First-principles data

- CsAlTe2 in C2/c: SCAN conduction-band effective mass 0.70 m0
- ilmenite-type magnesium metagermanate in R-3, -0.5% [1-100] uniaxial strain: optPBE-vdW conduction-band effective mass 0.34 m0
- BaLa2Nb2O9 in I4/mmm, -1% [100] uniaxial strain: r²SCAN conduction-band effective mass 0.45 m0
- alpha-dimagnesium tricarbide, under biaxial strain of +2% in the (001) plane, other dimensions fixed: rSCAN conduction-band effective mass 0.47 m0
- TlVN2 in Fd-3m: PBEsol conduction-band effective mass 0.22 m0
- BeZn2SeTe2 in Imm2: PBEsol conduction-band effective mass 0.40 m0
- Na3AlF6 (sodium aluminum hexafluoride) in I4/mmm: PBEsol conduction-band effective mass 0.61 m0
- Al5P2AsSb2 in Imm2: PBEsol conduction-band effective mass 0.21 m0
- Sc3B2N5 in I-4m2: MGGAC conduction-band effective mass 0.70 m0
- Al3Cu3SeS5 in P31m, with the lattice vectors of Sc3Cu3SeS5: PBEsol conduction-band effective mass 0.31 m0
- TlInCl6 in C2: mBEEF conduction-band effective mass 1.08 m0
- C16H10HgN4O2 in P-1: HSE06+D3(BJ) (remark: doubtful: the cell isn't fully relaxed) conduction-band effective mass 1.06 m0
- Sb2Se2Te in R3m, strained +1.2% in shear between [11-20] and [0001]: rev-vdW-DF2 conduction-band effective mass 0.13 m0
- hafnon (hafnium(IV) silicate), -0.5% [001] uniaxial strain: GLLB-SC (remark: doubtful: the result may have an error that comes from the set-up or the analysis) conduction-band effective mass 2.10 m0
- C12H10Cl2HgN2O4 in P-1, -1.5% (001) biaxial strain: rVV10 conduction-band effective mass 4.37 m0
- Pb2CdI6 in P-31m: rev-vdW-DF2 (remark: doubtful) conduction-band effective mass 0.45 m0